A Zn atom (bonded to 4 O at 1.94 to 2.06 Å) in amorphous In-Ga-Zn oxide (In:Ga:Zn = 5:1:3) (defect-free, quenched sample 4) was studied in HSE06 on r2SCAN geometries (remark: such values missed their lab check; a learned potential made the glass), where its ⁶⁷Zn quadrupole coupling constant (C_Q) equals 21.8 MHz.
Within LAK on r2SCAN geometries, a Zn atom (bonded to 3 O and 1 H; to 5 O without the defect; 1.67 Å from the defect) at an O vacancy holding one H (charge +1; as H on metal; the missing O was bonded to 1 Ga and 2 Zn; nearest metals Zn at 1.7 Å, Zn at 1.8 Å, Ga at 2.6 Å, Zn at 3.1 Å and Ga at 3.2 Å) in amorphous InGaZnO_x (In/Ga/Zn molar ratio 1/1/2) (remark: such values missed their lab check; a learned potential made the glass) is found to have a ⁶⁷Zn quadrupole coupling constant (C_Q) of 15.6 MHz.
A Zn atom (bonded to 4 O at 1.87 to 2.11 Å) in InGaZnO4 with an amorphous structure (pristine, quenched model 8) was studied in LAK on r2SCAN geometries (remark: such values missed their lab check; a learned potential made the glass; the sign means little, as η is near 1), where its ⁶⁷Zn quadrupole coupling constant (C_Q) equals -24.9 MHz.
A Zn atom (bonded to 4 O; 3.92 Å from the defect) at an O vacancy holding two H (charge +2; as one H on metal and a hydroxyl; the missing O was bonded to 4 In; nearest metals In at 2.1 Å, In at 2.3 Å, In at 2.6 Å, In at 2.6 Å and In at 3.3 Å) in amorphous InGaZnO_x (In/Ga/Zn molar ratio 4/2/3) was studied in LAK on r2SCAN geometries (remark: such values missed their lab check; a learned potential made the glass), where its ⁶⁷Zn quadrupole coupling constant (C_Q) equals 17.2 MHz.